First-principles data

| compound | symmetry | system | method | result |
|---|---|---|---|---|
| Zr4Ru2N | Fd-3m | neutral O interstitial, 28-atom cell | WC | computed energy separation between the highest filled and lowest empty states 0.000 eV |
| dilithium metasilicate | Cmc2₁, #36 | - | HSE06@PBE | computed max. energy gap near E_F 7.161 eV; computed energy separation between the highest filled and lowest empty states 7.161 eV |
| OsRb₂Br₆ (111) surface | Fm-3m, #225 | t_film = 11.9 Å | r2SCAN meta-GGA | net magnetic moment μ 0.22 μB/atom |
| ordered Sb₂S₁.₅Te₁.₅ | Cm, #8 | neutral Vac(S) (site 2 of 3), 30-atom supercell | PBE+D3(BJ) | mean outward NN displacement Δr around the defect -0.111 angstrom; maximum change in position of a host atom 0.201 angstrom |
| D022 zirconium trialuminide | - | neutral Al(Zr), 36-site supercell, μ_Al at the Al-rich limit | GGA-PBE | energy of formation 0.70 eV |
| CuCoSi₄ (11-20) surface | R-3m, #166 | t_film = 5.8 Å | GGA-PBEsol | surface formation energy 1.46 J/m2 |
| TiHf₅N₆ | P-3m1, #164 | Zr(Hf) (site 2 of 3), site fraction 1/20 | GGA-PBE | near-Fermi-level density of states (DOS, window half-width ≈ 0.4 eV) 0.327 states/eV per atom |
| IrCu | P4/mmm | (110) surface, 7.5 Å film | GGA-PBEsol | surface formation energy 2.46 J/m2 |